{"formula": "Mo impurity at the (10-11) symmetric tilt boundary with [1-210] tilt axis in hexagonal close-packed Ru", "case": "substituting on the most compressed Ru site, one solute atom per 0.66 nm²", "xc": "DFT (r2SCAN)", "remark": "this method missed its lab check", "E_seg relative to a substitutional site in bulk Ru (negative if bound) [eV]": 0.09}